{"compound": "bcc Nb Σ3 (111)[1-10] symmetric tilt grain boundary containing C solute", "system": "0.76 nm² per solute atom", "method": "RPBE", "remark": "the same calculation in r2SCAN missed its lab check; a lower structure of the clean boundary exists", "ΔE_seg for the lowest-energy segregation site, bulk Nb interstitial reference (negative = attractive) [eV]": -0.50}